compound & space group & case & functional & result \\
\hline
Lu$_{2}$Sn$_{2}$O$_{7}$ (lutetium stannate) & Fd-3m & - & HSE06 & computed band gap 4.5 eV \\
In11Ga12Ge2P23 & Pm & - & r²SCANh & net magnetic moment μ 0.0 Bohr magnetons per atom \\
Ru4AlSi3 & Im-3m & - & PBEsol, with faces that a learned potential relaxed and DFT didn't & nanoparticle formation energy ΔE$_{f}$ at a size of 5 nm, using slab models relaxed only with a machine-learned interatomic potential -0.488 eV atom⁻¹ \\
Sr4As2O & I4/mmm & interstitial H & the study of a defect (r²SCAN, against HSE06's band edges) & defect formation energy for a midgap Fermi level, minimized over the allowed atomic chemical potentials 1.24 eV \\
ZrCuGe$_{2}$ (113) & P4/nmm & - & r2SCAN & E$_{surf}$ 1.5 J m⁻² \\
KSr$_{3}$Pb$_{3}$Cl$_{13}$ & R3 & - & r2SCAN & B$_{0}$ 30 GPa \\
Sr4NiGe3Te4O24 & P312 & - & r2SCAN & shear elastic modulus 56 GPa; E-modulus 144 GPa \\
Li$_{2}$ZrCl$_{6}$ (lithium hexachlorozirconate) & P4$_{2}$/mnm & - & r²SCAN+rVV10 & net magnetic moment μ 0.0 Bohr magnetons per atom \\